First-principles data

Calculations on tetragonal AgZrMg in #129 with EAM (force field) (remark: doubtful: it relaxed to a cell whose proportions differ from the given one's by over 8%) yield a cell volume per atom of 21.0 A^3/atom.